Computed values

We ran optB86b-vdW on r²SCAN geometries on dissolved Ti in VN [P-6m2] (rich limits set by the pure elements or spontaneous vacancies, ignoring other compounds) (remark: not checked against measurements; this route is in doubt) and found that its equilibrium interstitial diffusion activation energy Q in the V-rich limit, measured from its lowest-energy site is 10.02 eV and its equilibrium interstitial diffusion activation energy Q in the N-rich limit, measured from its lowest-energy site is 12.76 eV.
We ran PBEsol on r²SCAN geometries on dissolved Cr in Mo2C [Pbcn] (rich limits set by the pure elements or spontaneous vacancies, ignoring other compounds) (remark: not checked against measurements) and found that its equilibrium interstitial diffusion activation energy Q in the Mo-rich limit, measured from its lowest-energy site is 4.77 eV and its equilibrium interstitial diffusion activation energy Q in the C-rich limit, measured from its lowest-energy site is 5.08 eV.
When dissolved Ag in IrSi [Pnma] (rich limits set by the pure elements or spontaneous vacancies, ignoring other compounds) is calculated with RPBE on r²SCAN geometries (remark: not checked against measurements), the equilibrium interstitial diffusion activation energy Q in the Ir-rich limit, measured from its lowest-energy site is 2.80 eV and the equilibrium interstitial diffusion activation energy Q in the Si-rich limit, measured from its lowest-energy site is 4.12 eV.
We ran RPBE on r²SCAN geometries on solute Be atoms in cubic cobalt disilicide (CoSi$_2$) [No. 225] (element-rich limits at μ$_i$ = μ$_i$(pure element) or where a vacancy formation energy reaches zero, other compounds neglected) (remark: not checked against measurements) and found that its equilibrium interstitial diffusion activation energy Q in the Co-rich limit, measured from its lowest-energy site is 2.45 eV and its equilibrium interstitial diffusion activation energy Q in the Si-rich limit, measured from its lowest-energy site is 2.69 eV.
We ran PBEsol on r²SCAN geometries on solute Hf atoms in cubic tungsten mononitride (WN) [No. 221] (element-rich limits at μ$_i$ = μ$_i$(pure element) or where a vacancy formation energy reaches zero, other compounds neglected) (remark: not checked against measurements; this route is in doubt) and found that its equilibrium interstitial diffusion activation energy Q in the W-rich limit, measured from its lowest-energy site is 6.39 eV and its equilibrium interstitial diffusion activation energy Q in the N-rich limit, measured from its lowest-energy site is 6.75 eV.
When solute Zn atoms in tetragonal tantalum (Ta) [No. 136] is calculated with r2SCAN meta-GGA (remark: this method missed its lab check), the equilibrium activation energy for diffusion by the interstitial mechanism, relative to its most stable site is 3.70 eV.
We ran PBEsol on r²SCAN geometries on solute Al atoms in cubic ruthenium monosilicide (RuSi) [No. 221] (element-rich limits at μ$_i$ = μ$_i$(pure element) or where a vacancy formation energy reaches zero, other compounds neglected) (remark: not checked against measurements) and found that its equilibrium interstitial diffusion activation energy Q in the Ru-rich limit, measured from its lowest-energy site is 9.15 eV and its equilibrium interstitial diffusion activation energy Q in the Si-rich limit, measured from its lowest-energy site is 8.23 eV.
We ran PBEsol on r²SCAN geometries on solute Mn atoms in orthorhombic dinickel silicide (Ni$_2$Si) [No. 62] (element-rich limits at μ$_i$ = μ$_i$(pure element) or where a vacancy formation energy reaches zero, other compounds neglected) (remark: not checked against measurements) and found that its equilibrium interstitial diffusion activation energy Q in the Ni-rich limit, measured from its lowest-energy site is 4.63 eV and its equilibrium interstitial diffusion activation energy Q in the Si-rich limit, measured from its lowest-energy site is 4.71 eV.
We ran RPBE on r²SCAN geometries on solute Pd atoms in orthorhombic titanium monosilicide (TiSi) [No. 62] (element-rich limits at μ$_i$ = μ$_i$(pure element) or where a vacancy formation energy reaches zero, other compounds neglected) (remark: not checked against measurements) and found that its equilibrium interstitial diffusion activation energy Q in the Ti-rich limit, measured from its lowest-energy site is 4.87 eV and its equilibrium interstitial diffusion activation energy Q in the Si-rich limit, measured from its lowest-energy site is 4.17 eV.
We ran PBEsol on r²SCAN geometries on solute V atoms in orthorhombic titanium disilicide (TiSi$_2$) [No. 63] (element-rich limits at μ$_i$ = μ$_i$(pure element) or where a vacancy formation energy reaches zero, other compounds neglected) (remark: not checked against measurements) and found that its equilibrium interstitial diffusion activation energy Q in the Ti-rich limit, measured from its lowest-energy site is 5.25 eV and its equilibrium interstitial diffusion activation energy Q in the Si-rich limit, measured from its lowest-energy site is 6.20 eV.
When dissolved Sb in Ta4N5 [I4/m] (rich limits set by the pure elements or spontaneous vacancies, ignoring other compounds) is calculated with r2SCAN meta-GGA (remark: not checked against measurements; a lower, disordered structure isn't counted; a lower resting form isn't counted; this route is in doubt), the equilibrium interstitial diffusion activation energy Q in the Ta-rich limit, measured from its lowest-energy site is 5.59 eV and the equilibrium interstitial diffusion activation energy Q in the N-rich limit, measured from its lowest-energy site is 6.60 eV.
We ran RPBE on r²SCAN geometries on dissolved In in Ti2N [P42/mnm] (rich limits set by the pure elements or spontaneous vacancies, ignoring other compounds) (remark: not checked against measurements; a lower, disordered structure isn't counted; this route is in doubt) and found that its equilibrium interstitial diffusion activation energy Q in the Ti-rich limit, measured from its lowest-energy site is 3.07 eV and its equilibrium interstitial diffusion activation energy Q in the N-rich limit, measured from its lowest-energy site is 4.85 eV.